Computed values

Calculations on the initial uptake of tricarbonyl(trimethylenemethane)ruthenium after the inhibitor (dimethylamino)trimethylsilane (100 Pa; a layer with a one-molecule gap in each cell wherever it stays) on bare Ru(0001) compared with β-Si3N4(0001) terminated by 6.0 OH and 6.0 NH groups per nm² (precursor pressure at the surface 10 Pa) with transition-state theory on optB88-vdW//r2SCAN+rVV10 (no better than guessing on published processes) (remark: r2SCAN+rVV10 missed its lab check on sticking probabilities; first steps on ideal surfaces, not a film's selectivity; the slab has a lower form; this approach missed its lab check on selectivity; uptake on Ru(0001) may be too high; uptake on hydroxylated Si3N4 is rough) yield a base-10 logarithm of the Ru(0001)-to-hydroxylated-Si3N4 uptake rate ratio at 150 °C of 11.2.